Simulation summary

formula; symmetry; theory; bulk modulus [GPa]
triclinic Ca4MnCoTa2O12; P-1; SevenNet-0 (machine-learned potential); 118
monoclinic zirconium tin sulfide ZrSn4S10; C2/m; rVV10; 36
orthorhombic intermetallic Pd6CuAl2; Fmmm; DFT (PBEsol); 184
Ba2SrCu3As3; R32; HSE06 hybrid DFT; 55
monoclinic intermetallic V10Mo; C2/m; PET-MAD-S 1.6 (machine-learned potential); 136
monoclinic Lu4Te2SeS; P2/m; r2SCAN meta-GGA; 80
monoclinic Cu2AlGaSe2Te2; C2; HSE06 hybrid DFT; 45
rhombohedral hafnium platinum nickel silicide Hf2PtNiSi2; R3m; PET-OMat-S+D3(BJ) (machine-learned potential); 176
tetragonal lithium mercury indium sulfide Li3Hg2In3S8; P-4; HSE06 hybrid DFT; 44
orthorhombic intermetallic La2PtPd2; Immm; DFT (PBEsol); 98
orthorhombic Y6AsPSb4; Cmmm; HSE06 hybrid DFT; 69
tetragonal intermetallic BaCaBi; P4/nmm; HSE06 hybrid DFT; 22
orthorhombic intermetallic Pd4Hg3; Immm; r2SCAN meta-GGA; 134
orthorhombic beryllium mercury sulfide BeHg2S3; Cmc21; r2SCAN meta-GGA; 70
Cs2CuBrCl6; I4/mmm; DFT (PBEsol); 16
tetragonal intermetallic CaPtZnAl2; I4mm; SevenNet-l3i5 (machine-learned potential); 77